Computed values

Compound & Symmetry & Case & Functional & Remark & Result \\
\hline
Sc$_{7}$RuN$_{8}$ & Fmmm & closely spaced impurity pair & r2SCAN & - & density of states within about 0.4 eV of the Fermi energy 0.172 states/eV per atom; near-E$_{F}$ spin polarization -44.18 %; net spin magnetic moment per cell 1.984 μ_B; largest on-site spin moment 0.697 μ_B; pair binding energy (negative = bound) -0.203 eV \\
ScVAu$_{4}$ & P4/mmm & Ag at the Au position (Ag$_{Au}$) (next to 5 Au, 4 Sc and 1 V), 1 out of 16 & PBEsol & - & substitution energy 0.65 eV \\
Ca$_{3}$Ag$_{3}$As$_{2}$Sb & P31m & Au at the Ag position (Au$_{Ag}$), 1 out of 18 & rev-vdW-DF2 & - & substitution energy -0.15 eV \\
Au$_{12}$In$_{3}$Bi & Amm2 & neutral In vacancy (V$_{In}$) (site 2 of 2), periodic cell with 32 atoms & r2SCAN & - & average outward displacement of the defect's nearest neighbors -0.092 angstrom; largest displacement magnitude among host-lattice atoms 0.361 angstrom \\
Li2ThBr6 & P-31m, No. 162 & - & rVV10 & without LO-TO splitting & maximum zone-center phonon frequency (no LO-TO splitting) 237 1/cm \\
Ir$_{3}$Rh$_{2}$ & I4/mmm & (110) face, 5.7 Å slab & PBEsol & - & electron work function 5.33 eV \\
Zr$_{2}$Si & I4/mcm & - & r2SCAN & - & density of states within about 0.4 eV of the Fermi energy 0.516 states/eV per atom \\
Mg$_{4}$In$_{3}$Ga$_{2}$ & C2/m & (001) face, 8.9 Å slab & vdW-DF-C09 & doubtful & density of states within about 0.2 eV of the Fermi energy 0.533 states/eV per atom \\
MnAu$_{3}$ & I4/mmm & (100) face, 6.0 Å slab & PBEsol & - & average nearest-neighbor distance ⟨d$_{NN}$⟩ 2.808 angstrom; vertical distance between the film's topmost and bottommost nuclei 3.989 angstrom; min. internuclear distance 2.773 angstrom \\
HfSn$_{4}$SSe$_{9}$ & Cm & free-standing 2D crystal, 2-layer & EV93 & - & computed band gap E$_{g}$ 0.62 eV \\
ordered Ga$_{0.2}$Al$_{0.8}$N & Immm & (001) face, 7.2 Å slab & PBEsol & - & EA 3.95 eV \\
SrTe$_{3}$ & P$\bar{4}$2$_{1}$m & (100) face, 7.8 Å slab & r2SCAN & - & surface energy γ 0.09 J/m^2 \\
cinnabar-type HgSe & P3$_{2}$21 & - & r²SCAN+rVV10 & - & a 4.301 angstrom; c 9.808 angstrom \\
L12 VRh$_{3}$ & - & Mo at the vanadium position (Mo$_{V}$), 1 out of 8 & PBEsol & - & density of states within about 0.4 eV of the Fermi energy 0.747 states/eV per atom \\
Sr$_{5}$Ca$_{2}$ & C2/c & (001) face, 10.6 Å slab & PET-OMAD-S (machine-learned potential) & - & surface energy γ 0.42 J/m^2 \\
Pt2Ag3 & I4/mmm & (101) surface, 5.5 Å film & r2SCAN & - & average nearest-neighbor distance ⟨d$_{NN}$⟩ 2.687 angstrom; vertical distance between the film's topmost and bottommost nuclei 4.666 angstrom; min. internuclear distance 2.550 angstrom \\